Calculated properties

AsH3 on an otherwise clean Ta(110) surface, coverage 0.81 per nm², reacted: split into As (on Ta) and 3 × H (on Ta), 3 As-H bonds opened by r²SCAN+rVV10 → nonlocal dispersion component of E_ads -0.29 eV